Computed values

| formula | symmetry | system | method | formation enthalpy [eV per atom] |
|---|---|---|---|---|
| Sr2Mg3O5 | Immm | - | r2SCAN | -2.9 |
| NaReSiO6 | P2/c | - | r2SCAN+rVV10 | -2.3 |
| PaZr3Re6Os2 | P3m1 | - | r2SCAN | -0.4 |
| Ag3ZrNbS5 | P3 | nonmagnetic calculation | r2SCAN+rVV10 | -0.9 |
| La2NiO5 | P21/c | - | r2SCAN+U | -2.7 |
| Tc5RuSb | P21/m | nonmagnetic calculation | r2SCAN | 0.1 |
| CaIr2O5 | P2/m | - | r2SCAN | -1.5 |
| W3N5 | Cmcm | - | r2SCAN | -0.2 |
| Rh2Pd3Bi4 | P21/m | - | r2SCAN+rVV10 | -0.2 |
| LuSc3O6 | I212121 | - | r2SCAN | -3.8 |
| In3WN5 | I-42d | - | r2SCAN | -0.1 |
| SrCu3O3 | I-4m2 | - | r2SCAN | -1.2 |
| NbBi4 | P4/mcc | - | r2SCAN+rVV10 | 0.0 |
| BaSr2Ti2VN6 | P21/m | - | PBEsol | -1.3 |
| Y3ScSi3 | Pmc21 | - | r2SCAN | -0.8 |
| Cs2KAs | F-43m | - | r2SCAN | -0.4 |